Computed values

When LaEu$_3$Al$_8$ [R3m, No. 160] is calculated with r2SCAN, the nearest neighbours (Al–Al) is 2.84 Å, the nearest neighbours (Eu–Al) is 3.32 Å and the nearest neighbours (La–Al) is 3.34 Å.